{"formula": "RbBiS2", "sg": "R3m", "xc": "evGW0@r2SCAN", "theoretical direct gap Eg,dir [eV]": 2.674}